Within PBEsol, a (010) slab of monoclinic ordered Ga₀.₂Al₀.₈P₀.₄Sb₀.₆ (Cm) (t_film = 8.3 Å) is found to have a VBM depth below vacuum of 5.08 eV.